Q: What does r2SCAN+SOC give for VHfCS (P-6m2)?
A: The near-Fermi-level density of states (DOS, window half-width ≈ 0.2 eV) is 0.436 states/eV per atom.

Task: estimate the MS0 result for Al3La2C (Imm2).
Answer: near-Fermi-level density of states (DOS, window half-width ≈ 0.2 eV) 0.539 states/eV per atom

Q: What does DFT-HSE06 give for NbZrSb (I4/mmm) (+1% biaxial strain in the (100) plane)?
A: The near-Fermi-level density of states (DOS, window half-width ≈ 0.2 eV) is 0.480 states/eV per atom, the E_strained − E_unstrained is 1.298 meV/atom and the average in-plane normal stress (+ tensile, − compressive) is 1.173 GPa.

Q: What does GFN1-xTB (tight binding) give for Ge3C (P3m1) (-1.6% biaxial strain in the (10-10) plane)?
A: The near-Fermi-level density of states (DOS, window half-width ≈ 0.2 eV) is 0.144 states/eV per atom, the E_strained − E_unstrained is 3.999 meV/atom and the average in-plane normal stress (+ tensile, − compressive) is -1.937 GPa.

Task: estimate the DFT-HSE06 result for ordered Mo0.25W0.75N (Amm2).
Answer: near-Fermi-level density of states (DOS, window half-width ≈ 0.2 eV) 0.428 states/eV per atom

Q: What does DFT-PBEsol give for Hf3TaC2N2 (P4/mmm)?
A: The near-Fermi-level density of states (DOS, window half-width ≈ 0.2 eV) is 0.285 states/eV per atom, the G_VRH is 195.0 GPa, the isotropic Young's modulus in the Voigt–Reuss–Hill (VRH) scheme is 477.2 GPa, the elastic modulus C11 is 540.3 GPa, the elastic modulus C12 is 224.8 GPa and the elastic modulus C13 is 110.1 GPa.

Task: estimate the AM05 result for CdCN2 (cadmium cyanamide) (R-3m).
Answer: near-Fermi-level density of states (DOS, window half-width ≈ 0.2 eV) 0.252 states/eV per atom and average Fermi velocity 3.839 10⁵ m/s

Q: What does WC give for Y4P3Se (I4/mmm)?
A: The near-Fermi-level density of states (DOS, window half-width ≈ 0.2 eV) is 0.215 states/eV per atom.

Task: estimate the WC result for CuRu4Ti3 (Pmmm).
Answer: near-Fermi-level density of states (DOS, window half-width ≈ 0.2 eV) 0.681 states/eV per atom

Task: estimate the MVS result for LiFeBa2 (R3m) (remark: not the ground state).
Answer: near-Fermi-level density of states (DOS, window half-width ≈ 0.2 eV) 1.108 states/eV per atom, average Fermi velocity 2.086 10⁵ m/s, spin polarisation in the vicinity of the Fermi level -35.74 % and largest atomic spin magnetic moment 3.294 Bohr magnetons

Task: estimate the DFT-r2SCAN result for HfTaCN (Pmma).
Answer: near-Fermi-level density of states (DOS, window half-width ≈ 0.2 eV) 0.263 states/eV per atom

Q: What does DFT-HSE06 give for Ga2AgZr (P4/mmm) (at 3 GPa)?
A: The near-Fermi-level density of states (DOS, window half-width ≈ 0.2 eV) is 0.270 states/eV per atom and the average Fermi velocity is 7.984 10⁵ m/s.

Q: What does DFT-HSE06 give for AgAl (P2/m)?
A: The near-Fermi-level density of states (DOS, window half-width ≈ 0.2 eV) is 0.265 states/eV per atom.

Q: What does DFT-r2SCAN give for InAg (Cmcm)?
A: The near-Fermi-level density of states (DOS, window half-width ≈ 0.2 eV) is 0.308 states/eV per atom, the orientationally averaged unscreened plasma frequency is 7.662 eV and the (ρλ)_avg over directions is 10.79 10⁻¹⁶ Ω m².

Task: estimate the AM05 result for ordered ZnS0.6Se0.4 (R-3m).
Answer: near-Fermi-level density of states (DOS, window half-width ≈ 0.2 eV) 0.194 states/eV per atom

Q: What does DFT-r2SCAN give for ThSiSe (I4/mmm)?
A: The near-Fermi-level density of states (DOS, window half-width ≈ 0.2 eV) is 0.110 states/eV per atom.